Within MACE-MPA-0 (machine-learned potential), Zn2STe (space group P3m1) (+3% uniaxial strain along [11-20]) is found to have a V/N of 25.2 Å³/atom.
Within PBEsol, LuInOSe2 (space group P4/nmm) is found to have an effective mass of electrons of 0.12 m_0.